Calculated properties

PBE0 run on orthorhombic Si₂N₂O (Cmc2₁), N_O finished: (+1/0) level relative to the valence band maximum = 0.67 eV, (0/-1) level relative to the valence band maximum = 2.51 eV
r2SCAN run on VₓAl₁₋ₓB₂ (x = 0.5) (P6/mmm), substitutionally disordered alloy finished: volume per atom = 8.0 Å3/atom
r2SCAN+rVV10 with HSE06 band edges run on AgAlTe2 (I-42d), interstitial Te (remark: further charges may be stable) finished: E_ZPL (hole capture, initial charge -2) = 1.72 eV, relaxation energy for hole capture in charge state -2 = 0.45 eV, vertical emission energy for radiative hole capture by the -2 state = 1.26 eV, spectral width of the emission at T = 300 K (h⁺ capture, initial q = -2) = 0.37 eV
r2SCAN with HSE06 band edges run on wurtzite AlN (P6₃mc), Co_Al finished: zero-phonon line (ZPL) for electron capture at q = 0 = 3.09 eV, relaxation energy for electron capture in charge state 0 = 0.60 eV, mean energy of the phonons coupled to electron capture by a center of charge 0 = 88 meV, lower bound to the Huang-Rhys S factor for electron capture at a centre in charge state 0 = 6.7, classical CC-diagram barrier to nonradiative electron trapping by a defect of charge 0 = 2.62 eV, peak photon energy emitted if electron capture by the 0 charge state is radiative = 2.50 eV
HSE06 run on β-Ga₂O₃, Ca_Ga-C_O complex finished: binding energy for C_O• + Ca_Ga′ → (C_O–Ca_Ga)× (positive = bound) = 0.77 eV, binding energy for C_O′ + Ca_Ga′ → (C_O–Ca_Ga)′′ (positive = bound) = -1.01 eV
r2SCAN+rVV10 with HSE06 band edges run on tetragonal Ga₂TeS₂ (I4₁md), V_S finished: (+2/0) level relative to the valence band maximum = 0.44 eV, (+2/0) level's depth below the conduction band minimum = 2.57 eV, (0/-1) level relative to the valence band maximum = 1.96 eV, (0/-1) level's depth below the conduction band minimum = 1.06 eV, (-1/-2) level relative to the valence band maximum = 2.13 eV, (-1/-2) level's depth below the conduction band minimum = 0.88 eV
r2SCAN+rVV10 run on (100) monoclinic Ba₂PdAs₂ surface (C2/m), Ba-terminated, with As beneath finished: surface energy σ = 0.95 J m-2
r2SCAN with HSE06 band edges run on triclinic SrY₂Si₃O₁₀ (P1̄), F_O, site 2i at 0.03 0.71 0.04 finished: spectral width of the emission at T = 300 K (h⁺ capture, initial q = -1) = 0.94 eV
r2SCAN run on (213) tetragonal YPS₄ surface (I4₁/acd), terminated by S (out of PS), with 2 S (out of Y₂S₂), S, 2 S, 2 Y (out of Y₂S₂), P (out of PS) and P₃S₃ beneath, from the bulk band edges finished: conduction band minimum below the vacuum level = 4.17 eV
CCSD(T) embedded in RPA+ run on HfO₂, oxygen vacancy (V_O) diffusion, monoclinic, +2 charge state (remark: not checked against measurements) finished: migration barrier for a nearest-neighbor hop of 2.53 Å = 0.89 eV
r2SCAN+rVV10 with HSE06 band edges run on monoclinic Bi₂WO₄(TeO₃)₂ (C2/c), Oᵢ (remark: further charges may be stable) finished: E_ZPL (hole capture, initial charge -1) = 2.29 eV, relaxation energy for hole capture in charge state -1 = 1.37 eV, mean phonon energy ħω for hole capture at q = -1 = 42 meV, ΔEb (classical, nonradiative hole capture, q = -1) = 0.16 eV, vertical emission energy for radiative hole capture by the -1 state = 0.92 eV, spectral width of the emission at T = 300 K (h⁺ capture, initial q = -1) = 0.69 eV
HSE06 run on triclinic Ag₂Mo₂O₇, V_O, site 2i at 0.17 0.05 0.67 (remark: further charges may be stable) finished: (+2/+1) level relative to the valence band maximum = 1.69 eV, (+2/+1) level's depth below the conduction band minimum = 1.39 eV, (+1/0) level relative to the valence band maximum = 2.55 eV, (+1/0) level's depth below the conduction band minimum = 0.53 eV